## 3R-tungsten(IV) sulfide, atomically thin sheet, layer count 1
r2SCAN+D3(BJ) results
CBM depth below vacuum: 3.96 eV